Calculated properties

MgFeNi2C (space group P4/mmm), -1.5% uniaxial strain along [100] by PBEsol+SOC -> magnetization M 0.02 μB/atom